Computed values

Task: estimate the rev-vdW-DF2 result for CO on Si-terminated CoSi2(111) with 2.7 Co atoms per nm² preadsorbed (in-plane cell area 1.12 nm²) (remark: the program warned about an electronic state).
Answer: shortest bond from adsorbate C to surface Co 1.75 Å and C-O bond length within the adsorbate 1.16 Å

Q: What does HSE06 give for P_O in alpha-quartz O2Si (charge 0, spin 1/2, about C1 symmetry, nucleus: O with 2 Si at 1.62 Å, 2.99 Å from the atom with the most spin)?
A: The net p spin on the atom (in its PAW sphere) is 0.014 electrons.

Task: estimate the HSE06//r²SCAN+rVV10 result for the removal of one surface atom as GaCl3(g) on initially bare GaN(10-10) after substitution of 4.1 N per nm², each by 3 Cl (surface area of 0.99 nm² per cell) (remark: not checked against measurements; a rebuilt layer, which a real surface needn't reach; an upper bound).
Answer: removal energy (at the easiest site found, with any ligands taken from the surface) 1.01 eV

Q: What does r2SCAN give for P42/nmc tetragonal ZrO2, Ca on 3.12% of cation sites, compensating O vacancies on 1.56% of O sites (polar-phase (001) in-plane lattice, ε∥ = 0%, this phase in its lowest-energy epitaxial orientation, single quasirandom Zr31CaO63 supercell) (remark: not checked against measurements)?
A: The mean optical permittivity is 4.98.

Q: What does ωB97X-D3(BJ) give for gaseous ScCl2I (name: dichloroiodoscandium)?
A: The Sc-Cl distance (center to ligand) is 2.263 Å, the Sc-I distance is 2.611 Å, the Cl-Sc-Cl angle is 120 degrees and the Cl-Sc-I angle is 120 degrees.

Q: What does one-shot HSE06 on r²SCAN+rVV10 orbitals and geometries give for a free-standing (001) slab of polar orthorhombic (Pca21) HfO2 with 8 cation layers ([001] polar axis, two-sided H2O adsorption, 2 per side per 26 Å² cell, sides defined by the as-cut polarization) (remark: not checked against measurements; the lowest empty level may be a vacuum state; the film left that phase as it relaxed, and what it became depends on the search; sensitive to the arrangement of H; the k-mesh can miss a band edge)?
A: The electron affinity (polarization's positive face) is 0.63 eV, the electron affinity (polarization's negative face) is 1.08 eV and the calculated band gap (counting any surface states) is 5.01 eV.

Task: estimate the r²SCAN+rVV10 result for polar orthorhombic (Pca21) Hf0.5Zr0.5O2 with Nb on 6.25% of the cation sites and N on 3.12% of the anion sites (stress-free, one quasi-random Hf15Zr15Nb2O62N2 cell, uniform polarization reversal with oxygen crossing the cation planes, through Pbcm).
Answer: volume per cation site (at the transition state) 32.68 Å³ and calculated band gap (at the transition state) 3.62 eV

Q: What does CCSD(T) with measured sublimation enthalpies give for the reaction Ru(C6H6)(tmm)(g) + 8 N2O(g) → Ru(s) + C6H6(g) + 4 CO2(g) + 3 H2(g) + 8 N2(g) (tmm: trimethylenemethane)?
A: The reaction enthalpy at 298 K is -25.43 eV.